At the HSE06 level, the (1 1 0) facet of Al₂CS (space group #122) (8.9 Å film) shows a surface energy of 1.61 J/m2. At the PET-MAD-S 1.6 (machine-learned potential) level, Ti₆PtTe₂ (space group #189) shows an elastic constant C44 of 60.64 GPa, a Poisson's ratio (Hill average) of 0.319, a longitudinal speed of sound in a polycrystal of 5.157 km/s, a transverse speed of sound in a polycrystal of 2.659 km/s and an elastic Debye temperature of 337.5 K. According to rev-vdW-DF2, Ag_Pt in CaPtP (space group #187) (12.5% Ag) has a density of states within about 0.4 eV of the Fermi level of 0.400 states/eV per atom. According to rVV10, MnFe4Ge3 (space group Im-3m) has a formation energy of 0.02 eV/atom. At the r²SCAN+D3(BJ)-ATM level, Bi_Sn in HfPd₉Sn₂ (space group #123) (1 in 4) shows a substitution energy of 1.19 eV. According to r2SCAN, the (100) surface of InAl2P2As (space group I-4m2) (4.0 Å film) has a surface energy of 0.69 J/m2. At the MS1 level, Cs₂Na₄CuAgO₄ (space group #65) (remark: doubtful) shows a hole mass (harmonic mean over directions) of 3.036 m_e. According to r2SCAN, Cu_Ni in L12 Ni₃Fe (1 in 24) has a substitution energy of 0.47 eV. At the PBEsol level, the (0 0 1) facet of Pd₂InSb (space group #14) (12.3 Å film) shows a theoretical band gap of 0.00 eV. At the r2SCAN level, Bᵢ⁰ in hexagonal antiperovskite NaBa₃N (30-atom cell, from the pure elements) shows a formation energy of 0.39 eV. According to PBEsol, V_La⁰ in MgLaSb₂ (space group #129) (64-atom cell) has a density of states within about 0.4 eV of the Fermi level of 0.458 states/eV per atom. At the HSE06 level, La₄H₃F₉ (space group #8) shows a mean distance from F to its 9 nearest neighbours of 2.619 Å and a mean distance from H to its 9 nearest neighbours of 2.572 Å. According to WC, the (10-10) facet of Ca₃Au₂AgIn₃ (space group #189) (6.8 Å film) (remark: doubtful: it includes the strain energy of another functional's geometry) has a surface energy of 1.11 J/m2. At the r2SCAN level, Li₆Sn₂SiF₁₈ (space group #143) shows an energy of mixing from Li2SnF6 and Li2SiF6 in the P321 structure of 6.013 meV/atom. According to OFR2, Si substituting for C in TiNb3CN3 (space group Pm-3m) (1 in 4) has a density of states within about 0.4 eV of the Fermi level of 0.452 states/eV per atom. At the r²SCAN+D3(BJ)-ATM level, a neutral Cu vacancy in BaCuO2 (space group P3121) (36-atom cell, from the pure elements) (remark: doubtful: it includes the strain energy of another functional's geometry) shows a formation energy of 1.62 eV. At the r2SCAN level, Ni₂BiSbO₈ (space group #44) shows a density of 7.205 g/cm³, a mean distance to the nearest neighbour of 1.932 Å, a lattice constant a of 6.560 Å, a lattice constant b of 6.666 Å, a lattice constant c of 6.073 Å and a mean distance from Bi to its 6 nearest neighbours of 2.090 Å. At the r2SCAN level, the (1 1 0) facet of MgAg₂TeSe₄ (space group #74) (11.1 Å film) shows a work function of 5.04 eV. According to PET-OMat-S (machine-learned potential), a neutral Al-on-Sc antisite in Sc2AuAl3 (space group R-3m) (24-atom cell, from the pure elements) has a formation energy of 1.54 eV. According to r²SCAN+D3(BJ)-ATM, a neutral Zr vacancy in Hf2Zr3Sb3 (space group P63/mcm) (32-atom cell) has a density of states within about 0.4 eV of the Fermi level of 0.665 states/eV per atom. According to HSEsol, the (1 0 0) facet of In₂Ga₃PAs₄ (space group #44) (8.2 Å film) has a theoretical band gap of 1.61 eV. According to r2SCAN, the (1 1 0) facet of MgScRhPd (space group #216) (6.7 Å film) has a mean distance to the nearest neighbour of 2.681 Å, a distance between the film's outermost nuclei of 4.837 Å and a shortest distance between two atoms of 2.608 Å. According to HSE06, Ca2Pt3CuAl4 (space group P-4m2) has a density of states within about 0.4 eV of the Fermi level of 0.406 states/eV per atom. At the r2SCAN level, V_Y⁰ (16-fold site) in YRh₂Pt (space group #12) (36-atom cell) shows a density of states within about 0.4 eV of the Fermi level of 0.761 states/eV per atom.